First-principles data

SevenNet-l3i5 (machine-learned potential) predicts that a neutral H interstitial defect in Cu1 F6 Mg1 Na1 (space group P312) (27-atom cell, chemical potentials of the pure elements) has a formation enthalpy of -2.08 eV. GGA-PBEsol predicts that La6Co2Pd (space group P-31m) has a formation enthalpy of -0.16 eV atom⁻¹. r²SCAN predicts that a neutral Y monovacancy (next to 3 As and 3 S) in As2 P1 S3 Y6 (space group P-1) (cell size N$_{atoms}$ = 36) has a mean radial shift ⟨Δr⟩ of the defect's first neighbours (negative if inward) of 0.030 Å and a largest host-atom relaxation distance of 0.086 Å. HISS gives the (10-11) surface of D019 trititanium aluminide (slab thickness = 16.8 Å) a computed bandgap energy of 0.00 eV. When bulk Ti3Al (P63/mmc) is measured, the band gap is 0 eV (metallic, no gap). rVV10 predicts that S1 Se7 Sn2 V2 (space group Cm) has an electronic density of states near the Fermi level (within about 0.4 eV) of 0.620 states/eV per atom, a degree of spin polarisation around E$_{F}$ of 35.81 % and a maximum spin magnetic moment on a single atom of 0.878 μ_B. GGA-PBEsol gives the (11-20) surface of Ag1 Hf1 Zn1 (space group P-6m2) (slab thickness = 6.8 Å) a workfunction of 4.54 eV. TM gives a nanosheet of Hf1 S3 Te1 Zr1 (space group Pm) (1-layer-thick film) (remark: doubtful) a CBM depth below vacuum of 4.92 eV. MACE-MPA-0 (machine-learned potential) predicts that Hf1 Nb1 Pd1 (space group P4/nmm) has an elastic constant C$_{44}$ of 56.22 GPa, a ν (Hill average) of 0.320, a speed of sound (longitudinal, polycrystalline) of 4.268 km/s, an aggregate shear-wave velocity V$_{S}$ of 2.194 km/s and a Debye temperature derived from elastic moduli of 277.7 K. HSEsol gives a neutral Nb monovacancy (site 5 of 5) in Nb14 Sb1 Ta1 (space group P4/mmm) (cell size N$_{atoms}$ = 32) an electronic density of states near the Fermi level (within about 0.4 eV) of 0.876 states/eV per atom. HSE predicts that the (100) surface of InGa3N4 (space group I-42m) (6.9 Å film) has a mean nearest-neighbor separation of 1.888 Å, a film thickness t from the outermost nuclear positions of 6.182 Å and a smallest interatomic separation of 1.472 Å. HSE predicts that P substituting for S in Ba2S (space group P4/nmm) (1 in 8) has an electronic density of states near the Fermi level (within about 0.4 eV) of 0.582 states/eV per atom. r²SCAN+D3(BJ) predicts that Te at the Cl position in Cl2 H12 O6 Sr1 (space group P321) (1 out of 4) has a substitution energy E$_{sub}$ of 3.58 eV.